Compound; Symmetry; expt.; Functional; Shear modulus [GPa]; Young's modulus [GPa]
K2InGaSeS3; C2/c; -; r2SCAN; 14; 37
rhombohedral sodium bismuth hafnium oxide (NaBiHf2O6); R3, #146; -; r2SCAN; 72; 181
low-temperature Ni3Sn2; -; -; r2SCAN; 68; 178
tetragonal hafnium tantalum indium selenide (Hf4Ta12InSe7); P4mm, #99; -; r²SCAN+rVV10; 57; 142
Co2Ni3P3; I-4m2; -; r2SCAN; 71; 187
tetragonal barium vanadium oxide (Ba3V2O7); I4/mmm, #139; -; r²SCAN+U; 61; 155
dolomite CaMg(CO3)2; R-3, #148; shear modulus = 45 GPa (dolomite), Young's modulus = 116.6 GPa (dolomite); r2SCAN; 48; 123
orthorhombic lanthanum thorium germanide (La5Th3Ge6); Amm2, #38; -; r2SCAN; 39; 98
LaNi4Sn2; I4/mcm; -; r2SCAN; 37; 101
tetragonal Ni4IrPd3 intermetallic; P4/mmm, #123; -; r2SCAN; 85; 223
Ta3O6N; Cc; -; r²SCAN+rVV10; 70; 186
monoclinic NH4Cd2F5; P2_1/m, #11; -; r²SCAN+rVV10; 23; 63
cubic magnesium tin selenide (Mg2Sn3Se8); P2_13, #198; -; r²SCAN+rVV10; 21; 54
tetragonal magnesium thallium tin arsenide (Mg2TlSn2As5); P-4, #81; -; r²SCAN+rVV10; 23; 61
monoclinic strontium silver ruthenium oxide (SrAg3Ru4O12); C2/m, #12; -; r2SCAN; 28; 77
Mg12GeAs3N4; Im-3m; -; r2SCAN; 63; 155